HSE06 run on Sc2CI2 (Ibam) finished: theoretical direct gap Eg^dir = 2.24 eV
PBE run on K2NiF4-type rubidium tetrafluorozincate finished: volume per atom = 17.7 Å3/atom
r2SCAN+rVV10 run on MnCuTe2 (I-42d) finished: volume per atom = 27.3 Å3/atom
BEEF-vdW run on NiThSi2 (Cmcm) finished: D_calc = 8.24 g/cm^3, density of states at the Fermi level = 0.41 per eV per atom
HSE06 run on AlLiSi2O6 (C2/c) finished: theoretical direct gap Eg^dir = 7.65 eV
PBE run on K3SbO4 (P2/c) finished: theoretical electronic band gap = 1.85 eV
PBEsol+DMFT at 600 K with a fixed double counting run on Co5Li (C2/m), double counting: fixed, kelvin: 600 finished: minimum of the magnetic-ion character at the VBM and at the CBM (DMFT, 0 if gapless or if the gap is set by a wide band) = 0.0 %
r2SCAN run on Cu2Ni3LaAs3 (Cmcm) finished: theoretical electronic band gap = 0.00 eV
r2SCAN run on PtIrFe4Si2 (P-4m2) finished: net magnetic moment μ = 1.37 μ_B/atom
HSE06 run on Rb2NaTlF6 (Fm-3m) finished: theoretical electronic band gap = 5.69 eV
r2SCAN run on RhNb3 (Cmmm) finished: D_calc = 9.36 g/cm^3, formation energy ΔEcp relative to the most competing phases = 128 meV atom⁻¹, cohesive energy (E_coh) = 6.37 eV per atom, density of states at the Fermi level = 1.08 per eV per atom
r2SCAN+U run on CrBa3O5 (P4/mbm) finished: maximum local moment m_max = 1.70 μB, Js = 0.00 T, energy by which FM order is favored over the best competing order = -25 meV per magnetic atom